According to r²SCAN+rVV10, Ni₂TiZrGe₂ (#160) has an energy of formation of -0.8 eV per atom.
According to PET-OMAD-S (machine-learned potential), Sc₄Mg₅ (#139) has an energy of formation of 0.0 eV per atom.
At the DFT-HSE06 level, CuBa₂Si₃ (#69) shows an energy of formation of -0.5 eV per atom.
At the optB88-vdW level, GaIn₅N₆ (#8) shows an energy of formation of -0.2 eV per atom.
According to DFT-r2SCAN, Sn₄Co (#68) has an energy of formation of 0.1 eV per atom.
At the DFT-PBEsol level, ordered ZnS₀.₅Se₀.₅ (#31) shows an energy of formation of -0.7 eV per atom.
According to DFT (LDA), Hf2Zr4Pt3AuNi2Al6 (Cm) (remark: doubtful: it includes the strain energy of another functional's geometry) has an energy of formation of -0.9 eV per atom.
At the DFT-PBEsol level, Hf2Nb2TaTi3C8 (P1) shows an energy of formation of -0.9 eV per atom.
At the r²SCAN+rVV10 level, Rh₅IrWV (#38) (remark: doubtful: it includes the strain energy of another functional's geometry) shows an energy of formation of -0.4 eV per atom.
At the DFT-r2SCAN level, Cu₂MgSiS₂Se₂ (#42) shows an energy of formation of -0.7 eV per atom.
At the DFT-HSE06 level, Li₂Ba₂SbBi (#187) shows an energy of formation of -1.1 eV per atom.
At the PET-OMAD-S (machine-learned potential) level, As3Se4 (R-3m) (remark: doubtful: it includes the strain energy of another functional's geometry) shows an energy of formation of -0.1 eV per atom.
At the DFT-r2SCAN level, sulvanite-type VCu₃Se₄ shows an energy of formation of -0.6 eV per atom.
At the PET-OMAD-S (machine-learned potential) level, Cd2ZnSeTe2 (Cmc21) shows an energy of formation of -0.4 eV per atom.
At the PET-OMat-S (machine-learned potential) level, Cd₂Ba₄AsP₃ (#8) shows an energy of formation of -0.8 eV per atom.
At the r²SCAN+rVV10+SOC level, Pb₂AuPt₅La₈ (#42) (remark: doubtful: it includes the strain energy of another functional's geometry) shows an energy of formation of -1.0 eV per atom.